DFT results

At the rev-vdW-DF2 level, the (0001) surface plane of Tl3Pb [P6_3/mmc] (11.2 Å slab) shows a calculated band gap of 0.0 eV.